Simulation summary

A15 Mo3Ge (Pm-3n) was studied in r2SCAN meta-GGA, where its average DOS within approximately ±0.4 eV of the Fermi level equals 0.483 states/eV per atom.
Within HSE06 hybrid DFT, B1 titanium monoxide is found to have a calculated band gap of 0.00 eV.
CoNiAuAgSn4 (Cm, monoclinic) was studied in HSE06 hybrid DFT, where its average volume per atom equals 19.4 A^3/atom.
A (010)-oriented slab of Sc4FeGa (~12 Å thick, indexed on the ordered crystal's axes, outermost Sc replaced by Ti) was studied in DFT (PBEsol), where its ⟨d_NN⟩ equals 2.559 Å, its distance between the outermost atomic planes equals 9.134 Å and its shortest interatomic distance between a substituted site and the remainder of the film equals 2.237 Å.
the BaMgAu (101) surface (P4/nmm, tetragonal) (7.9 Å thin film) was studied in DFT (PBEsol), where its average DOS within approximately ±0.2 eV of the Fermi level equals 0.705 states/eV per atom.
Within r2SCAN meta-GGA, Ta2Ni3Zn (P63/mmc, hexagonal) is found to have a unit cell dimension a of 4.848 Å, a cell length c of 7.688 Å, a ρ of 12.81 g/cm^3, a ⟨d_NN⟩ of 2.481 Å and a shortest interatomic distance d_min of 2.352 Å.
Within r2SCAN meta-GGA, the neutral Bi vacancy in Ba2Bi (I4/mmm, tetragonal) (30-atom simulation cell, Bi-rich chemical potentials) is found to have a formation enthalpy of 3.79 eV.
Within DFT (PBEsol), the ZrTa2Fe3 (110) surface (P4/mmm, tetragonal) (8.6 Å thin film) is found to have a surface formation energy of 2.37 J/m².
Within RS-DDH, Ga5AlSb6 (Pm, monoclinic) is found to have a calculated largest E_g near the Fermi energy of 0.628 eV and a calculated HOMO-LUMO gap of 0.628 eV.
Within r2SCAN meta-GGA, a neutral Ga-on-Mg antisite in MgLaCuGa (F-43m) (32-atom cell, from the pure elements) is found to have a formation enthalpy of 0.21 eV.
Experimentally, bulk TaPt (phase not stated) has a band gap of 0 eV (a metal, no gap). Within optB86b-vdW, the (110) surface of TaPt (P4/mmm) (17.8 Å film) is found to have a calculated band gap of 0.00 eV.
Within DFT (PBEsol), the neutral Y self-interstitial in Y2LuScO6 (P-6m2, hexagonal) (30-atom supercell) (remark: doubtful) is found to have a total spin magnetic moment of the cell of 0.370 Bohr magnetons and a largest local spin magnetic moment μ_spin of 0.054 Bohr magnetons.
A neutral Sc-on-Rh antisite in ScRhZn4 (F-43m) (24-atom cell, from the pure elements) was studied in r2SCAN meta-GGA, where its formation enthalpy equals 2.00 eV.
Within DFT (PBEsol), a Bi atom occupying a P lattice site in zincblende gallium(III) phosphide (1/16 substitution) is found to have a substitution energy of 1.64 eV.
Neutral antisite La on the Mg sublattice (site 2 of 2) in Mg2La (P63/mmc, hexagonal) (36-atom simulation cell, La-rich chemical potentials) was studied in r2SCAN meta-GGA, where its formation enthalpy equals 0.34 eV.
Within TPSSh, neutral antisite Ga on the In sublattice (next to 4 As) in In3GaAs3Sb (Amm2, orthorhombic) (32-atom supercell) is found to have a calculated HOMO-LUMO gap of 0.157 eV.